DFT results

* bare cubic TaN(100), distorted, surface Ta atom (bonded to 5 N, and to Cl of the adsorbate; 0.6 Å below the adsorbate-free surface's top heavy atom; one of 3 alike) beside intact adsorbed SiHCl3, coverage 0.65 per nm²: PBEsol ΔSCF on r²SCAN+rVV10 geometries (remark: its lab check passed, but had no case like this; the thin slab distorts; the surface is metastable, as it has a lower form; partly dissociated, with a bond stretched by over 18%; the slab is probably too thin, so it may be 0.4 eV off; its calibration, in a metal, may not carry over; at best metastable, as a reacted form is lower) Ta 4f7/2 core-level binding energy relative to EF (calibrated against one experimental peak) 23.82 eV
* bare Ta(110), surface Ta atom (bonded to 10 Ta, and to B of the adsorbate; level with the adsorbate-free surface's top heavy atom; Ta-Ta 2.80 to 3.33 Å, Ta-adsorbate B 2.72 Å) beside reacted BCl3 (split into BCl (on Ta) and 2 × Cl (on Ta)), coverage 0.81 per nm²: PBEsol ΔSCF on r²SCAN+rVV10 geometries (remark: its lab check passed, but had no case like this; other products may be lower) Ta 4f7/2 core-level binding energy relative to EF (calibrated against one experimental peak) 22.00 eV, Ta 4f7/2 BE shift from the substrate signal 0.44 eV